First-principles data

| Compound | Case | Theory | Largest long-lived d-shell local moment in the paramagnetic state [Bohr magnetons] | Largest equal-time local magnetic moment of any d shell [Bohr magnetons] |
|---|---|---|---|---|
| CuAl2-type FeGe2 | Sn on the Fe site (Sn_{Fe}), substitution level 1/8 | PBEsol+DMFT | 1.410 | 2.104 |